Simulation summary

When NiAuCu3In (P-6m2) is calculated with TM, the average volume per atom is 13.8 Å3/atom.
When γ-magnesium hydride (-0.8% uniaxial strain parallel to [010]) is calculated with HSE, the effective mass of electrons is 0.51 m_0.
We ran r²SCAN on BaRh2Sn (P6_3/mmc) (biaxially strained by -1% in the (10-10) plane) and found that its average volume per atom is 25.0 Å3/atom.
We ran r²SCAN on KLaRu2O6 (P4/mmm) and found that its average volume per atom is 12.2 Å3/atom.
When Hf4VC2N3 (I4mm) is calculated with r²SCAN, the calculated band gap is 0.00 eV.
We ran r²SCAN on elpasolite Cs2KInF6 (Fm-3m) and found that its VRH shear modulus G is 18.28 GPa, its Young's modulus E in the Hill approximation is 47.20 GPa, its elastic stiffness coefficient c11 is 77.99 GPa, its elastic stiffness coefficient c12 is 17.36 GPa and its elastic stiffness coefficient c44 is 12.87 GPa.
When Al5Ga3N8 (C222) (-0.75% uniaxial strain parallel to [100]) is calculated with GGA-PBEsol (remark: doubtful), the hole eff. mass (directional harmonic avg.) is 0.728 m_0.
When dolomite-type MgCdC2O6 (R-3) is calculated with r²SCAN, the elastic stiffness coefficient c33 is 128.4 GPa, the elastic stiffness coefficient c44 is 44.95 GPa, the Hill-averaged Poisson ratio is 0.301, the v_L (polycrystal) is 6.677 km s⁻¹, the isotropic aggregate V_S is 3.565 km s⁻¹ and the Debye temperature derived from elastic moduli is 544.8 K.
We ran r²SCAN on Ta4Os2NiPdSn4 (I-4) and found that its effective mass of electrons is 0.67 m_0.
When Sn5Ge3O8 (P4mm) (under biaxial strain of +1.5% in the (001) plane, other dimensions fixed) is calculated with r²SCAN, the effective mass of electrons is 0.27 m_0.
We ran GGA-PBEsol on Mn3Pt5 (P2/m) (biaxially strained by -1% in the (001) plane) and found that its lattice parameter a is 5.371 Å, its b-axis lattice constant is 3.819 Å, its unit-cell parameter c is 5.481 Å, its ρ is 16.84 g cm⁻³, its average nearest-neighbor distance is 2.651 Å and its d_min(Mn–first shell) is 2.625 Å.
We ran SevenNet-l3i5 (machine-learned potential) on Pb4ZnSeTe4 (R3m) (remark: without LO-TO splitting) and found that its highest optical phonon frequency at Γ is 167 cm^-1.
When TaAg5Zn4 (P4/mmm) is calculated with r²SCAN, the average volume per atom is 15.9 Å3/atom.
When InSc2AlO5 (P3m1) is calculated with LDA+U, the average volume per atom is 12.5 Å3/atom.
When C6H4BrPO2 (P1) (pressurized to 2 GPa) is calculated with HSE06+D3, the calculated direct band gap is 3.813 eV.
When Sn3CGe2 (P-4m2) is calculated with MACE-MPA-0 (machine-learned potential), the ΔE_f is 0.37 eV/atom.
We ran HSE on Ti3Sn (Pm-3m) (biaxially strained by +1.6% in the (001) plane) (remark: doubtful: the average over energy may be far from the value at the Fermi level itself, and can even change the other way) and found that its electronic DOS in a window of about ±0.2 eV centered on the Fermi energy is 0.820 states/eV per atom.
When Zr4C2NO (P-1) is calculated with BEEF-vdW, the electronic DOS in a window of about ±0.4 eV centered on the Fermi energy is 0.282 states/eV per atom.
When SrHOBr (C2/m) is calculated with r²SCAN, the compression modulus is 29 GPa.
We ran r²SCAN on Zr2PtNiSi4 (Pm) and found that its average volume per atom is 15.9 Å3/atom.
We ran MACE-MPA-0 (machine-learned potential) on InAl2BAs4 (Cm) and found that its Debye temperature derived from elastic moduli is 298.6 K.
When Sc2Au2Cd3 (R-3m) is calculated with GGA-PBEsol, the electronic DOS in a window of about ±0.2 eV centered on the Fermi energy is 0.438 states/eV per atom.
When Ta3Nb5N8 (P-6m2) (P-6m2 order with 19% unlike pairs) is calculated with MACE-MPA-0 (machine-learned potential), the ΔE_f is -1.09 eV/atom.
We ran HSE on Y3ScO6 (R-3) (+4.5% uniaxial strain along [0001]) and found that its average volume per atom is 14.3 Å3/atom.